Ni₃IrGe₄ (nickel iridium germanide) (space group No. 6), (102̄) surface plane, spin-paired calculation; r²SCAN+rVV10; surface energy σ: 1.98 J/m^2